Formula & Space group & Case & Theory & Result \\
\hline
(10-10) GdCuIn surface & #189 & film thickness 12.8 Å & PBEsol & DOS near E_F (about ±0.2 eV) 0.943 states/eV per atom; spin polarization near the Fermi level -29.54 %; largest local spin magnetic moment μ_spin 7.050 μB \\
Ti2NiAs & #11 & - & LDA & DOS near E_F (about ±0.2 eV) 0.897 states/eV per atom \\
(10-10) Ti5Ru surface & #194 & film thickness 9.4 Å & r2SCAN & DOS near E_F (about ±0.2 eV) 1.274 states/eV per atom \\
Ba3Pd2Ga2 & #71 & - & vdW-DF-cx & DOS near E_F (about ±0.2 eV) 0.596 states/eV per atom \\
(100) Y2Sb surface & #129 & film thickness 8.8 Å & HSE06 & DOS near E_F (about ±0.2 eV) 0.928 states/eV per atom \\
HfSTe & #156 & ultrathin sheet, 3-layer-thick film & rVV10 & DOS near E_F (about ±0.2 eV) 0.235 states/eV per atom \\
Ni3Cu & #123 & - & r2SCAN+rVV10 & DOS near E_F (about ±0.2 eV) 0.946 states/eV per atom; mean Fermi velocity ⟨v_F⟩ 3.078 10⁵ m/s; spin polarization near the Fermi level -67.12 %; largest local spin magnetic moment μ_spin 0.777 μB \\
ScRh2Si2 & #139 & - & PBEsol & DOS near E_F (about ±0.2 eV) 0.427 states/eV per atom \\